| formula | space group | system | theory | DFT-RPBE CO adsorption energy [eV] |
|---|---|---|---|---|
| CoRu$_3$ | P6$_3$/mmc, no. 194 | (0001) surface plane | RPBE | -1.56 |